Computed values

compound  case  functional  remark  result
the reaction SiH4* → SiH3* + H* on Ni-terminated δ-Ni2Si(100) (axes b < a < c) precovered with 5.7 Cl per nm²  1.05 nm² cell  rev-vdW-DF2  not checked against measurements  reaction energy E_rxn, non-interacting separate adsorbates -0.16 eV
dissociation of adsorbed Cp into adsorbed cyclo[CCHCHCHCH] and an adsorbed H atom on Ir(100)  -  rev-vdW-DF2  not checked against measurements  reaction energy E_rxn, non-interacting separate adsorbates 0.57 eV
Al₃O₃N glass  reaction Al-O + NH3 → Al-NH2 + H-O of one molecule with one Al-O bond, lowest among the bonds of this kind examined  r²SCAN+rVV10  this method missed its lab check on reaction energies; a learned potential made the glass; the search is unsure in glasses with a metal; the attacked bond doesn't fully break  energy of reaction from the separated gas molecule and glass, negative when energetically favored 0.06 eV
decomposition of CH₂CHCCH* into CHCHCCH* and H* over the Mo/Si-terminated (110) facet of MoSi₂ in its tetragonal phase  -  RPBE//rev-vdW-DF2  not checked against measurements  reaction energy E_rxn, non-interacting separate adsorbates 0.28 eV